Computed values

Sc2CrIr5B2 in P4/mbm, O substituting for B, 1 in 8 by PBEsol -> density of states within about 0.4 eV of the Fermi level 0.552 states/eV per atom, spin polarisation near the Fermi level 45.86 %, net spin moment of the cell 7.524 μB, largest spin moment on one atom 2.019 μB